{"formula": "Si(100)-(2×1), with one H on each dimer atom", "case": "etch step (*Si)SiF3 + HF(g) + H2O(g) → *SiH + H2O(g) + SiF4(g) (HF breaking the last Si-Si back bond, with H2O as the proton's relay; once the site has reacted with 2 HF), 1.18 nm² cell", "xc": "ωB97M-V//r²SCAN+rVV10", "remark": "not checked against measurements", "co-adsorption energy of both molecules before reaction (negative if bound) [eV]": -0.80, "reaction energy ΔE = E(separated products) − E(separated reactants) [eV]": -1.46, "E(adsorbed products) − E(separated reactants) [eV]": -2.01, "combined desorption energy of the two gas-phase products [eV]": 0.55}
{"formula": "α-cristobalite SiO2(101) with 4.9 Q3 silanols (single Si-OH) per nm²", "case": "reaction O-AlEt2* + H2O + H2O → O-AlEt(OH)* + C2H6 + H2O (co-reactant's ligand exchange; following O-H* + AlEt3 → O-AlEt2* + C2H6; the grafted Al is bonded to one O and one OH of the surface), slab model with a 1.63 nm² lateral cell", "xc": "ωB97M-V//r²SCAN+rVV10 with a CCSD(T) cluster correction", "remark": "not checked against measurements", "co-adsorption energy of both molecules before reaction, negative if bound [eV]": -1.40, "net reaction energy including product desorption, from separated reactants to separated products [eV]": -1.91, "reaction energy excluding product desorption (separated reactants to adsorbed products) [eV]": -3.08, "E_des (both gaseous products together) [eV]": 1.17}
{"formula": "NH2/NH-terminated β-Si3N4(0001) (6.0 NH2/nm², 6.0 NH/nm²)", "case": "etch step (*N)2(*NH)SiH + HF(g) + H2O(g) → (*N)2SiHF···*NH2 + H2O(g) (HF adding across the Si-N back bond (to *NH), with H2O as the proton's relay), simulation box with 1.50 nm² in-plane area", "xc": "RPBE//r²SCAN+rVV10", "remark": "not checked against measurements", "co-adsorption energy of the two reactant molecules (negative if bound) [eV]": -0.46, "reaction energy ΔEr (free reactants → free products) [eV]": 0.37, "final-state energy relative to the separated reactants (products still adsorbed) [eV]": 0.18, "energy required to desorb the volatile reaction product [eV]": 0.19}